DFT results

According to HSE06 on r2SCAN+rVV10 geometries, Te-doped tetragonal ZrO2 (P42/nmc) with 12.5% of the cation sites substituted (zero pressure, one Zr28Te4O64 SQS) (remark: not checked against measurements) has an E_HOMO − E_HOMO(polar Pca2_1 phase), anion-aligned of -0.16 eV and a conduction-band-minimum shift from the polar Pca21 phase's value, anion-aligned of -0.01 eV. At the r2SCAN with HSE06 band edges level, aluminum-site iridium in Al1 N1 shows a ZPL (e⁻ capture at q = +1) of 3.16 eV, a Franck–Condon relaxation energy on electron trapping by the +1 charge state of 0.63 eV, an average phonon energy for electron capture in charge state +1 of 88 meV, a lower bound on the electron–phonon coupling strength (Huang–Rhys S) for electron capture at defect charge +1 of 7.2, a classical electron capture barrier for charge state +1 of 2.55 eV and a full width at half maximum of the emission band at 300 K for electron capture at charge +1 of 0.57 eV. At the ωB97X-D3(BJ) level, gaseous 4-CF3C6H4NH2 (name: 4-(trifluoromethyl)aniline) shows a Hirshfeld fragment charge q(NH2) of 0.07 e, a lowest Hirshfeld charge on any C atom not bonded to H of -0.07 e, a most positive charge from Hirshfeld population analysis among carbon atoms carrying no hydrogen of 0.23 e, a lowest net charge of one CH group from Hirshfeld population analysis of -0.01 e, a highest q_Hirshfeld among the CH groups of 0.02 e and a per-atom F Hirshfeld charge of -0.09 e. According to r2SCAN-D4/SMD//B3LYP-D4, Ge-H scission by H2O (aq., Ge(SiH3)(OH)2-H cluster for SiGe) (associative pathway in pure water, 3 extra explicit H2O) (remark: this method missed its lab check; in ωB97M-V/SMD it lies below a neighboring minimum, so is no barrier from that side) has a free energy of activation from the separated reactants to the first transition state at 25 °C (Ge–O bond formation with 2 hydrogen transfers) of 71.7 kJ/mol. According to LC-ωPBE-D3(BJ)/SMD//B3LYP-D4, the aqueous cleavage of the Si-C bond of SiF3-CH2CH2SiH3 (a cluster model of SiC or SiCO) by water (3 further explicit waters, in pure water, associative path) (remark: this method missed its lab check) has an activation free energy at 25 °C (largest rise from the reactants or any earlier minimum) of 143.9 kJ/mol and a lg(k/s⁻¹) per bond from Eyring theory in pure H2O at 25 °C of -12.4. At the scalar-relativistic ωB97M-V level, an isolated system of one neutral hydrogen atom and one neutral niobium atom (lowest state found, head-on (180° c.m. scattering), c.m. energies) (remark: not checked against measurements) shows a r_min(E = 1000 eV) of 0.1829 Å and a r_min(E = 3000 eV) of 0.0973 Å. At the r2SCAN+rVV10 level, one Ne atom in amorphous Si46N32C26H28 (SiCN:H, [H] = 21 at.%) (at the limiting constriction of one cell, ringed by 9 Si, 4 C and 5 N atoms, centre 1.45 Å from the nearest atom of the unperturbed matrix, nearest contact Ne–H at 1.82 Å) (remark: the glass is a bond-switching model) shows a length of the diffusive jump over the energy barrier of 5.7 Å, a greatest start-to-end displacement of an atom of the glass matrix in the activated hop of 0.2 Å, an energy barrier for that single jump from its higher-energy side at coarser settings of 0.85 eV and a single-hop migration barrier from the deeper site (coarser settings) of 1.13 eV. At the HSE06-D3(BJ)//r2SCAN+rVV10 with a ωB97M-V cluster correction level, the etch step (*Ge)2(*GeCl)GeCl + Cl2(g) → (*Ge)2GeCl2 + *GeCl2 (Cl2 breaking the Ge-Ge dimer bond) on mono-Cl-terminated Ge(100)-(2×1) (one Cl bonded to each dimer atom) (in-plane supercell area: 1.28 nm2) (remark: not checked against measurements) shows an initial-state adsorption energy E_ads (negative values indicate binding) of -0.19 eV and an energy of reaction, separated reactants to product of -1.72 eV. At the scalar-relativistic CCSD(T) level, an isolated system of one neutral boron atom and one neutral manganese atom (lowest potential curve found, separated-atom asymptote set to zero) (remark: not checked against measurements) shows an interaction energy at a separation of 0.8 Å of 52.99 eV, an interaction energy at a separation of 1 Å of 17.70 eV, an interaction energy at a separation of 1.1 Å of 10.16 eV, an interaction energy at a separation of 1.2 Å of 5.726 eV, an interaction energy at a separation of 1.3 Å of 3.075 eV and an interaction energy at a separation of 1.4 Å of 1.522 eV. At the PBE0-D3(BJ)//ωB97X-D3(BJ) level, the gas-phase dissociative ionization e⁻ + SiH3(vinyl) → SiH3⁺ + C2H3 + 2 e⁻ (remark: not checked against measurements) shows a 0 K thermochemical threshold energy of 12.16 eV. At the RPBE ΔSCF on r2SCAN+rVV10 geometries level, a surface W atom (bonded to H and 10 W; level with the adsorbate-free surface's top heavy atom; one of 4 alike) beside the adsorbed product of the step H2 → H* + H* (H2 dissociates at a bond to H) on clean W(110) (areal coverage of 0.88 per square nanometer) (remark: its lab check passed, but had no case like this; the product may have lower forms) shows a W 4f7/2 core-electron binding energy (CEBE) from E_F on a scale anchored to one measured line of 31.23 eV and a W 4f7/2 BE shift from the substrate signal of -0.16 eV. At the r2SCAN meta-GGA level, the Si adatom on Ni/Si-terminated fluorite NiSi2(110) (bulk-terminated surface) (remark: not checked against measurements; this ideal face wouldn't be stable in equilibrium) shows an attempt frequency ν_0 (Vineyard) along [-110] of 12 THz and a ν_imag at the saddle point (magnitude), along [-110] of 1.6 THz.